Calculated properties

With r2SCAN meta-GGA, we obtain for hexagonal niobium gallium carbide Nb₄GaC₃ [P6₃/mmc, #194] (biaxially strained by +1.6% in the (0001) plane) a strain perpendicular to the (0001) plane of -1.265 %.

Calculations on trigonal MnCo₃Ga₂ intermetallic [P3̄m1, #164] (3 GPa) with r2SCAN meta-GGA yield a magnetization M of 0.8 Bohr magnetons per atom.